Simulation summary

1. Sn4TeS7, sheet: DFT-PBEsol (remark: doubtful) ionization energy 6.2 eV
2. RbCl2F (space group Cm), (010) surface, 6.9 Å film: DFT-PBEsol ionization energy 6.1 eV
3. orthorhombic BaCu2Te2 (space group Pnma), (010)-oriented surface, 4.4 Å slab: DFT-PBEsol ionization energy 3.8 eV
4. BaTlSb (space group P63mc), (10-10) surface, 16.7 Å film: DFT-PBEsol ionization energy 3.3 eV
5. trigonal Rb2LiAlF6 (space group P-3m1), (11-20)-oriented surface, 5.9 Å slab: sX-LDA ionization energy 9.5 eV
6. trigonal LaAuZnAs2 (space group P3m1), (11-20)-oriented surface, 4.3 Å slab: DFT-PBEsol ionization energy 4.1 eV
7. monoclinic LiScSi2O6 (space group C2/c), (001)-oriented surface, 7.5 Å slab: DFT-r2SCAN ionization energy 6.1 eV
8. rhombohedral ordered In0.4Ga0.6As0.2Sb0.8 (space group R3m), (11-20)-oriented surface, 8.8 Å slab: DFT-PBEsol ionization energy 4.6 eV
9. wurtzite CdO (space group P63mc), (11-20) surface, 7.2 Å film: PBEsol+D3 ionization energy 6.0 eV
10. rhombohedral Mg3Bi2 (space group R-3c), (0001)-oriented surface, 8.6 Å slab: MS-PBEl ionization energy 4.2 eV
11. Sr2ZnPAs (space group Cmc21), (110) surface, 12.2 Å film: r2SCAN+D3(BJ)-ATM ionization energy 2.7 eV
12. monoclinic Y2OS2 (space group P2_1/c), (001)-oriented surface, 10.1 Å slab: DFT-PBEsol ionization energy 6.0 eV
13. ordered Sn0.75Ge0.25SSe, sheet: r2SCAN+D3(BJ) ionization energy 6.3 eV
14. monoclinic Ge2PtS2Te2 (space group C2/m), sheet, layer count 3: DFT-r2SCAN ionization energy 5.7 eV
15. hexagonal LaLuO3 (space group P6_3/mmc), (11-20)-oriented surface, 3.8 Å slab: DFT-PBEsol ionization energy 4.9 eV
16. In2Ga2STe3 (space group R3m), (11-20) surface, 4.1 Å film: AM05 ionization energy 5.0 eV
17. MgSeO3 (space group Pnma), (100) surface, 8.8 Å film: DFT-r2SCAN ionization energy 6.9 eV
18. orthorhombic YSc2InN4 (space group Imma), (110)-oriented surface, 9.2 Å slab: DFT-PBEsol ionization energy 3.8 eV
19. trigonal K3Cl2I (space group P-3m1), (11-20)-oriented surface, 4.6 Å slab: DFT (LDA) ionization energy 5.7 eV
20. SrLaAuGe (space group F-43m), (110) surface, 5.3 Å film: DFT-r2SCAN ionization energy 2.9 eV
21. VSCl (space group C2/m), sheet, 2 layers: r2SCAN+D3(BJ) ionization energy 5.8 eV
22. Pb3S2I2, (110) film, ~12 Å thick, indexed on the ordered crystal's axes, outermost Pb replaced by Ge: DFT-r2SCAN ionization energy 5.9 eV
23. tetragonal Zn2OSe (space group I-42d), (110)-oriented surface, 7.2 Å slab: DFT-HSE06 ionization energy 6.3 eV
24. Ca2HgBr6 (space group C2/m), sheet, 1 layer: DFT (LDA) ionization energy 7.5 eV